First-principles data

When the gas-phase dissociation Y(OH)(OEt)2⁻ → Y(OH)(OEt)⁻ + OEt is calculated with ωB97M-V//ωB97X-D3(BJ) (remark: not checked against measurements; a structure keeps a stray imaginary mode), the dissociation energy at 0 K is 4.28 eV.

We ran r2SCAN+rVV10 on a free-standing (0001) film of 10 cation layers cut from wurtzite (P63mc) GaN (2×2 cell, with 3 × (OH⁻ added on the positive face and H⁺ added on the negative face) per 35 Å² cell) (remark: not checked against measurements) and found that its effective coordination number in cation layer 1 (counted from the polarization's positive face) is 4.5.

When the reaction Ir(EtCp)(CO)2* → Ir(cyclo[C(CHCH3)CHCHCHCH])(CO)2* + H* on Ir(111) precovered with 5.6 CO per nm² (1.61 nm² cell) is calculated with harmonic transition-state theory on RPBE//rev-vdW-DF2 (remark: may be too fast, as any rise to the separated fragments isn't counted; the reactant is unbound in this method, so this means little), the log10 of the forward rate constant in s⁻¹ (200 °C) is -1.1, the log10 of the forward rate constant in s⁻¹ (300 °C) is 1.2 and the log10 of the forward rate constant in s⁻¹ (400 °C) is 2.9.

When a Si vacancy near the interface of HfO2/SiO2 on Si(001) (7.2 Å into the Si from interface 1, the upper (001) face of Si against SiO2, at a site bonded to 4 Si) is calculated with HSE (remark: one site in one model; a nearby site is lower; a lower state of another sort isn't counted; this method missed its lab check), the effective correlation energy U (charge +1) is 0.35 eV.

We ran r²SCAN on the argon interstitial in cubic Ni3Si (space group Pm-3m, cubic) (another low site, Ar takes a site of Si and pushes that atom out, Ar next to 10 Ni and 2 Si, host Si displaced off the lattice sites, 0.53 Å from the nearest ideal Si site) and found that its shortest Ar-Ni distance is 2.33 Å and its shortest Ar-Si distance is 2.40 Å.

We ran HSE06 on r2SCAN geometries on Si on As's site at the As core of the Lomer edge dislocation in GaAs (space group F-43m) (Burgers vector 1/2⟨110⟩, line along ⟨110⟩, glide plane (001), core structure: 5/7 ring, one defect per 16.0 Å of line) (remark: the same calculation in r2SCAN missed its lab check in Si; includes the potential of a charged line, which depends on the cell; the crystal between the cell's cores is strongly sheared) and found that its binding energy to the dislocation (positive if they attract, charge -1) is 0.83 eV.

We ran TASK on r2SCAN+rVV10 geometries on 2H-MoS2 (P63/mmc) doped on the S site to Te/(Te + S) = 6.25% (2.3×10²¹ cm⁻³) (bulk layered crystal, periodic array of neutral dopants, at the undoped r2SCAN+rVV10 lattice, no spin-orbit coupling) (remark: not checked against measurements) and found that its number of free carriers per dopant in the host's bands is 0.00.

When the vacancy-oxygen pair (Vac_{Cu}–O_{i}) in orthorhombic AlCu3 (space group Pmmn, orthorhombic) (vacancy on the 2b Cu site, with the a axis shorter than b) is calculated with GGA-PBEsol (remark: not checked against measurements; a lower pair with a displaced host atom isn't counted), the formation energy relative to that of O's most stable site (extreme Cu-rich limit, where a native defect costs no energy) is 0.14 eV, the formation energy relative to that of O's most stable site (extreme Al-rich limit, where a native defect costs no energy) is 0.00 eV and the formation energy relative to that of O's most stable site (chemical potentials midway between their two extremes) is 0.04 eV.